β-SiC, V_{Si}-O_{C} pair, 3C polytype, charge +1, spin 3/2, about C3v symmetry, nucleus: C with 4 Si at 1.88 to 1.89 Å, 2.91 Å from the atom with the most spin, mean of 3 alike; PBEsol on HSE06 geometries (remark: a state with opposed spins is lower; not HSE06's ground state); isotropic ¹³C hyperfine coupling constant: 5.09 MHz; dipolar part of the ¹³C hyperfine interaction, (A∥ − A_iso)/2: 1.91 MHz; integrated spin magnetization in the atom's Voronoi volume: 0.053 electrons